Calculated properties

When ScFeNiSi2 [I-4m2] is calculated with DFT-r2SCAN, the colour CIELAB (L*) is 73, the colour CIELAB (a*) is 1, the colour CIELAB (b*) is 7 and the colour CIELAB (C*) is 7.